Computed values

Formula  Space group  Case  Functional  Remark  Result
Sc2AsPO8  Amm2  -  DD-RSH-CAM  -  theoretical electronic band gap 7.40 eV
Nb₂Pt₃S₈Se₂  P3̄m1, No. 164  V_Pt⁰ center (next to 6 Se), 45-atom supercell, referenced to the pure elements  rMS-RPBEl  doubtful: it includes the strain energy of another functional's geometry  ΔE_f 2.55 eV
CaRhBi  Pnma  (100) surface, 3.6 Å film  HSEsol  -  theoretical electronic band gap 0.46 eV
NiAu₂  C2/m, No. 12  (001) surface, slab thickness = 20.1 Å  PBEsol  -  mean distance to the closest neighbouring atom 2.557 angstrom; film thickness (nucleus to nucleus) 18.67 angstrom; min. internuclear distance 2.436 angstrom
AuCu3  Pmmm  Li substituting for Au, 1 in 8  r²SCAN  -  mean density of states in a window of roughly ±0.4 eV centred on E_F 0.279 states/eV per atom
Pb2SeTe  Pmn21  (110) surface, 12.6 Å film  HLE16  -  E_vac − E_VBM 5.53 eV
ICl  Cmcm  Se substituting for I, 1 in 16  HSE06+D3(BJ)  -  theoretical widest DOS gap near the Fermi level E_F 1.612 eV; theoretical gap between the highest occupied and lowest unoccupied levels 1.612 eV; net μ_spin per cell 1 μB; maximum local spin moment 0.542 μB
Pt4Ni3Cu9  Amm2  neutral Pt vacancy (next to 10 Cu and 2 Ni), 32-atom cell, from the pure elements  r2SCAN+rVV10  doubtful: it includes the strain energy of another functional's geometry  ΔE_f 2.26 eV
InNiSb  F4̄3m, No. 216  Sb_Ni⁰ center, 24-atom supercell, referenced to the pure elements  PBEsol  doubtful  ΔE_f 3.05 eV
K4In4As3P  P1  -  PET-MAD-S 1.6+D3(BJ) (machine-learned potential)  -  largest normal-mode wavenumber at the simulation cell's Brillouin-zone center 259.7 1/cm; energy relative to the composition-weighted average of KInP and KInAs in their C2/m forms 1.134 meV/atom
Pt₂PdAl  P4/mbm, No. 127  Hg_Al center, 1 of 8 replaced  LDA  doubtful: it includes the strain energy of another functional's geometry  substitutional energy 2.99 eV
LiLa₂FeO₆  R3̄, No. 148  Br_Li center, 1 of 4 replaced  PBEsol  not the ground state; doubtful: the moment doesn't fit the electron count, so bands are partly filled on this k-mesh  theoretical widest DOS gap near the Fermi level E_F 0.247 eV; theoretical gap between the highest occupied and lowest unoccupied levels 0.000 eV
Ga₃BNAs₃  P1, No. 1  V_As⁰ center (next to 4 Ga), cell size N_atoms = 32  HSE06  -  mean density of states in a window of roughly ±0.4 eV centred on E_F 0.142 states/eV per atom
Pt7SbS8  P1  middle pair  HSE06  -  theoretical gap between the highest occupied and lowest unoccupied levels 0.000 eV
Ru₂Co₃Ni₂  R3m, No. 160  -  PET-OMat-S (machine-learned potential)  -  softest optical mode frequency at q = 0 (negative if unstable) 60.74 1/cm
PbGe₂Br₆  R3̄m, No. 166  Pb_Ge⁰ center, cell size N_atoms = 36  evGW0@PBEsol  doubtful: the cells may differ in a second way, such as a distortion that only some of them made, so their differences needn't come from the stated change  theoretical widest DOS gap near the Fermi level E_F 3.255 eV; theoretical gap between the highest occupied and lowest unoccupied levels 3.255 eV
In₃Ga₂PAs₄  Cm, No. 8  (010) surface, slab thickness = 4.2 Å  HSE06  -  conduction band minimum below the vacuum level 3.35 eV
MgTi5Ni6  C2/m  -  BEEF-vdW  -  mean density of states in a window of roughly ±0.4 eV centred on E_F 1.088 states/eV per atom
Mg2SSe  Pmmn  (010) surface, 16.0 Å film  SCAN  doubtful: it includes the strain energy of another functional's geometry  specific surface energy 0.44 J/m^2
ZrNiSi2  Cmcm  -  PBEsol  -  V/N 14.3 Å3/atom
Cu2SnS3  Imm2  (010) surface, 22.8 Å film  HSE06  doubtful: it includes the strain energy of another functional's geometry  specific surface energy 0.25 J/m^2
Nb3VO10  P1  -  HSE06  -  theoretical electronic band gap 3.41 eV
MgCd₃Sn₂O₈  Imm2, No. 44  In_Sn center, 1 of 4 replaced  OFR2  doubtful: it includes the strain energy of another functional's geometry  substitutional energy 1.58 eV
Zr₅Mo  P4/mmm, No. 123  (101) surface, slab thickness = 12.7 Å  SOGGA  doubtful: the cells may differ in a second way, such as a distortion that only some of them made, so their differences needn't come from the stated change  work function φ 3.37 eV